Within GGA-PBEsol, a Co-on-Al substitution in aluminum nitride (AlN) (q = -1, spin state 2S = 3) is found to have an on-site force constant of Co (softest direction) of 10.4 eV/Å², an on-site force constant of Co (intermediate direction) of 11.3 eV/Å² and an on-site force constant of Co (stiffest direction) of 11.3 eV/Å².
Within scalar-relativistic Hartree-Fock, a pair of neutral Sb and Pt atoms in vacuum (pair energy minus the sum of the isolated-atom energies, lowest state found) (remark: not checked against measurements) is found to have an interaction energy (0.9 Å apart) of 513.5 eV, an interaction energy (1 Å apart) of 327.2 eV and an interaction energy (1.1 Å apart) of 211.7 eV.
Within r2SCAN meta-GGA, an O atom (bonded to 4 Zn at 1.93 to 2.03 Å) in amorphous indium-zinc oxide (1:3 In:Zn) (sample 3, generated by quenching, no defect introduced) (remark: such values missed their lab check; a learned potential made the glass) is found to have a quadrupole coupling C_Q of ¹⁷O of 2.66 MHz and a field-gradient asymmetry η of 0.14.
gaseous MoO2Cl(OH)⁻ (doublet, anion of: chloro(hydroxo)dioxomolybdenum) was studied in ωB97X-D3(BJ), where its shortest Mo-O distance (center to ligand) equals 1.708 Å, its longest Mo-O distance (center to ligand) equals 1.957 Å, its Mo-Cl distance equals 2.384 Å, its smallest Cl-Mo-O angle equals 89 degrees, its largest Cl-Mo-O angle equals 113 degrees and its smallest O-Mo-O angle equals 111 degrees.
Within r2SCAN-D4//ωB97X-D3(BJ), the gas-phase dissociative electron attachment e⁻ + InMe(NCO) → InMe⁻ + NCO (remark: not checked against measurements) is found to have a thermochemical threshold energy at 0 K of 2.41 eV.
Interstitial Ni in zinc-blende InP (space group F-43m) (neutral, 1e20 defects/cm³) was studied in r2SCAN + T-matrix and Boltzmann transport (remark: this method missed its lab check), where its mean phonon-defect scattering rate (0.5 THz) equals 0.049 ns⁻¹, its mean phonon-defect scattering rate (1 THz) equals 4.7 ns⁻¹, its mean phonon-defect scattering rate (1.5 THz) equals 84 ns⁻¹, its mean phonon-defect scattering rate (2 THz) equals 67 ns⁻¹ and its mean phonon-defect scattering rate (3 THz) equals 67 ns⁻¹.
Within r2SCAN-D4//PBE0-D3(BJ), the gas-phase reaction Sr(iPr-fmd)2 → Sr(iPr-fmd) + iPr-fmd (iPr-fmd: N,N'-diisopropylformamidinato) (remark: not checked against measurements) is found to have a bond dissociation enthalpy at 298 K of 396.9 kJ/mol.
Within PBEsol ΔSCF on r2SCAN+rVV10 geometries, a surface Rh atom (bonded to 9 Rh, and to Co of the adsorbate; level with the adsorbate-free surface's top heavy atom) beside reacted Co(CO)3(NO) (split into C2CoNO3 (on Rh) and CO (on Rh)) on adsorbate-free Rh(111) (at a coverage of 1.01/nm²) (remark: its lab check passed, but had no case like this; other products may be lower) is found to have a core-level Rh 3d5/2 binding energy (from the Fermi level, calibrated to one measured line) of 306.85 eV and a core-level Rh 3d5/2 binding-energy shift (relative to the substrate's own line) of -0.37 eV.
Within HISS, O interstitial in amorphous In-Ga-O (In:Ga = 3:1) (at a site where it rests at charge 0 as a peroxide ion, with O bonded to In at 2.12 Å, In at 2.13 Å, In at 2.63 Å, and O bonded to In at 2.16 Å, In at 2.41 Å, In at 2.54 Å, Fermi level at the conduction band minimum, against ½O2) (remark: a learned potential made the glass; not checked against measurements, and a related check on crystals missed; a single hole may be bound too weakly; one site in one model) is found to have a formation energy (charge -1) of 0.23 eV.
the reaction RuCl2(CO)3(g) + O3(g) → Ru(s) + 3 CO2(g) + Cl2(g) was studied in rev-vdW-DF2 (remark: this method missed its lab check, putting depositions too far uphill), where its electronic reaction energy equals -6.95 eV, its reaction free energy with each gas at 1 bar (200 °C) equals -7.87 eV, its reaction free energy with each gas at 1 bar (300 °C) equals -8.07 eV and its reaction free energy with each gas at 1 bar (400 °C) equals -8.26 eV.
Within HSE06 on r2SCAN geometries, hexagonal zinc oxide (ZnO) (space group P6$_3$mc) (wurtzite-type, sheared along [-12-10] on (10-10) with the remaining stresses relaxed to zero) (remark: on a coarse k-mesh that may miss the band edges) is found to have a band gap (at r2SCAN's highest stress) of 2.45 eV.
A Ga atom (bonded to 5 O; 3.32 Å from the defect) at interstitial H (charge -1; as a hydroxyl; nearest metals Zn at 2.6 Å, Ga at 2.6 Å, Ga at 2.7 Å, In at 3.3 Å and In at 3.3 Å) in a-In–Ga–Zn–O with cation ratio In:Ga:Zn = 1:3:2 was studied in LAK on r2SCAN geometries (remark: such values missed their lab check; a learned potential made the glass; metals trap two of the electrons, and in HSE06 such forms are almost never as stable as charge +1), where its quadrupole coupling C_Q of ⁷¹Ga equals 23.2 MHz.
Within detailed balance with unit sticking on optB88-vdW//rev-vdW-DF2, HN(CH$_3$)$_2$ adsorbate on PtSi(011) with Si termination, indexed with axes b < a < c (remark: the same calculation in rev-vdW-DF2 missed its lab check on binding energies) is found to have a log10 of the desorption rate constant in s⁻¹ (200 °C) of 0.3, a log10 of the desorption rate constant in s⁻¹ (300 °C) of 3.2 and a log10 of the desorption rate constant in s⁻¹ (400 °C) of 5.2.
An O vacancy (charge +1; the missing O was bonded to 4 Ga; nearest metals Ga at 1.7 Å, Ga at 2.1 Å, Ga at 2.2 Å, Ga at 2.3 Å and Ga at 3.3 Å) in amorphous form of Ga$_2$O$_3$ was studied in LAK on r2SCAN geometries (remark: not checked against measurements; a learned potential made the glass; this form is never the stable one in HSE06), where its standard deviation of the whole ESR pattern from In, Ga and H hyperfine splittings equals 114.6 mT, its standard deviation of the whole ESR pattern from In, Ga and H hyperfine splittings (without the nucleus that adds most) equals 7.4 mT and its participation ratio of the spin (as a share of a cell of about 180 atoms) equals 0.030.
An O atom (bonded to 2 In and 2 Zn; 3.68 Å from the defect) at an O vacancy holding one H (charge -1; as H on metal; the missing O was bonded to 3 In and 1 Zn; nearest metals Zn at 1.5 Å, Zn at 1.7 Å, Zn at 1.8 Å, Zn at 2.4 Å and Zn at 3.2 Å) in amorphous form of InGaZnO$_4$ was studied in HSE06 on r2SCAN geometries (remark: such values missed their lab check; a learned potential made the glass; metals trap two of the electrons, and in HSE06 such forms are almost never as stable as charge +1; includes a lasting rearrangement of the glass), where its quadrupole coupling C_Q of ¹⁷O equals 2.93 MHz.
Within ωB97M-V/SMD//B3LYP-D4, Si–N bond cleavage in Si(NH$_2$)(OH)$_2$-N(SiH$_3$)$_2$ (silicon nitride cluster model) via acid hydrolysis with aqueous H$_3$O⁺ (associative pathway, 3 additional explicit waters, etchant concentration 1 mol/L) (remark: this method missed its lab check) is found to have an electronic energy of the third intermediate relative to the separated reactants (adduct) of -100.0 kJ/mol, an electronic energy of the fourth transition state relative to the separated reactants (Si-N breaks) of -85.9 kJ/mol and an electronic energy of the product complex relative to the separated reactants of -102.5 kJ/mol.
a vacancy of W in free-standing monolayer WSe2 (2H) under 2% biaxial compression was studied in HSE06 hybrid DFT (remark: a charge is only barely stable; such values missed their lab check), where its transition level above valence band (-1/-2) equals 2.13 eV, its transition level below conduction band (-1/-2) equals 0.02 eV and its transition level relative to the vacuum level (-1/-2) equals -3.27 eV.
a pair of neutral Zr and In atoms in vacuum (lowest-lying state found, central collision (b = 0), energy in the centre-of-mass frame) was studied in scalar-relativistic PBE0 (remark: not checked against measurements), where its distance of closest approach (at 1000 eV) equals 0.695 Å and its distance of closest approach (at 3000 eV) equals 0.4905 Å.
substitutional Al at the Si site in an amorphous SiO$_2$ stack between Ru(0001) electrodes with 1.1 extra O/nm² (2.6 Å from the outer electrode plane, interface 1, nearest neighbours 4 O, 10.5×10¹³ per cm²) was studied in HSE06 hybrid DFT (remark: one site in one model; run without spin; a hybrid's energy for a metal is a doubtful reference; not checked against measurements), where its formation energy at the electrode's Fermi level (against fcc Al and Si) equals -0.43 eV.
SiMe3(OMe) adsorbed on amorphous SiO2 with 4.1 OH per nm² (0.69 intact molecules per nm²) was studied in rev-vdW-DF2//r2SCAN+rVV10 (remark: the same calculation in r2SCAN+rVV10 missed its lab check; one small patch, and a learned potential made the glass; the surface is metastable, as it has a lower form), where its adsorption energy (negative if bound) equals -0.98 eV.
Within RPBE on rescaled r2SCAN geometries, an extra F atom in amorphous W2N (in one cell, at the highest saddle of the easiest endless path, with nearby atoms W 2.07, N 2.24, N 2.27, N 2.35, W 2.49 Å away, without zero-point energy) (remark: not checked against measurements; the glass itself settled at a site, which makes this unsure; a most stable site has a host atom moved to another place, and a lower one may have been missed; for H in metallic glasses such barriers are mostly above the measured ones; a learned potential made the glass) is found to have an activation energy of diffusion of 2.74 eV.
Within LAK on r2SCAN+rVV10 geometries, substitutionally doped 2H-WSe$_2$ (P63/mmc, Nb on W, site fraction 12.5%, N_Nb = 2.0×10²¹ cm⁻³) (bulk layered structure, periodically repeated neutral impurities, r2SCAN+rVV10 lattice of the pure host, spin-orbit coupling not included) (remark: not checked against measurements) is found to have a share of the conduction band edge on Nb of 3.1 % and a spin splitting of the conduction band edge (minority minus majority) of 0.014 eV.
Within harmonic transition-state theory on r2SCAN+rVV10//rev-vdW-DF2, the surface reaction MoO$_2$(NH$_3$)Br$_2$(ads) → MoO$_2$Br$_2$(ads) + NH$_3$(ads) on Mo/N-terminated β-Mo$_2$N(001) (remark: the same calculation in rev-vdW-DF2 missed its lab check on barriers; the program warned about an electronic state; a lower minimum than the products' lies just after the saddle) is found to have a log10 of the backward rate constant in s⁻¹ (300 °C, per site at unit coverages) of 4.4.
The reaction SnH4(g) → SnH3* + H* (dissociative adsorption) at the two atoms of one dimer (bare Si and bare Si) on otherwise H-covered Si(001)-2×1 (2.36 nm² cell) was studied in r2SCAN+rVV10, where its zero-point correction to the activation barrier (from the adsorbed state) equals 0.00 eV, its zero-point correction to the transition-state energy (relative to the separated reactants) equals 0.04 eV, its zero-point correction to the adsorption energy before reaction equals 0.04 eV and its zero-point correction to the reaction energy (from the separated reactants to the product) equals 0.07 eV.
Within PBEsol + harmonic transition-state theory on rescaled RPBE geometries and vibrations, N migration by the interstitial mechanism in Co (space group P63/mmc) (ferromagnetic, in the fastest direction, within the (001) plane, under 1 bar each of NH3 and H2, as if the solution stayed dilute and no compound formed) (remark: the same calculation in RPBE missed its lab check on diffusivities) is found to have a log10 of the permeability in atoms/(m s) (100 °C) of -8.1, a log10 of the permeability in atoms/(m s) (400 °C) of 6.2 and a log10 of the permeability in atoms/(m s) (800 °C) of 13.0.
Within rev-vdW-DF2//PBE0-D3(BJ), the gas-phase reaction Si(CH3)3(OCH(CH2N(CH3)2)(CH3)) → CH3N(CH3)CH2C(CH3)O + SiH(CH3)3 (remark: the same calculation in ωB97M-V missed its lab check on main-group barriers) is found to have an activation enthalpy at 298 K (one step) of 257.0 kJ/mol.
Within ωB97M-V//ωB97X-D3(BJ), gaseous RuEt(CO)⁺ (singlet, rearranged, cation of: carbonyl(ethyl)ruthenium) (remark: a ground state's spin is unsure) is found to have an electronic energy of the triplet relative to the singlet of 0.10 eV.
Within B2GP-PLYP-D3(BJ)//ωB97X-D3(BJ), SbF$_2$⁺ formation from gas-phase SbF$_3$ (e⁻ + SbF$_3$ → SbF$_2$⁺ + F + 2e⁻) (remark: not checked against measurements) is found to have a thermochemical threshold energy at 0 K of 13.56 eV.
Within r2SCAN+rVV10, polar o-Hf$_{0.5}$Zr$_{0.5}$O$_2$ with 6.25% of the cations replaced by Sc and 1.56% of the O sites left vacant as compensation (Hf$_{15}$Zr$_{15}$Sc$_2$O$_{63}$ SQS (one configuration), (001) film strained biaxially by 0%, collective polarization reversal, anions crossing the cation planes, Pbcm-mediated) (remark: this method missed its lab check; real films switch at far lower fields) is found to have an intrinsic coercive field from the path's steepest slope (forward) of 17.1 MV/cm and an intrinsic coercive field from the path's steepest slope (backward) of 16.7 MV/cm.
Within r2SCAN on r2SCAN+rVV10 geometries, a free-standing (001) slab of polar orthorhombic (Pca21) ZrO$_2$ with 6 cation layers (polar axis c, with 1 × (O added as a peroxide) on each face per 27 Å² cell, faces named by its polarization as cut) (remark: not checked against measurements) is found to have an energy of the crystal that it was cut from relative to the bulk monoclinic (P21/c) phase of 50.0 meV per cation.
CF3COOH adsorbed on amorphous HfO$_2$ surface with an OH density of 6.7 nm⁻² (1.19 nm² supercell, gas pressure 10 Pa) was studied in transition-state theory on optB88-vdW//r2SCAN+rVV10 (remark: not checked against measurements; one patch of a glass that a learned potential made), where its log10 of the equilibrium fractional coverage by the intact molecule, ignoring reactions (250 °C) equals -3.1.
Within scalar-relativistic CCSD(T), an isolated pair of neutral Si and Mo atoms (lowest electronic state found, relative to the separate atoms) (remark: not checked against measurements) is found to have an interaction energy (2.2 Å apart) of -1.887 eV.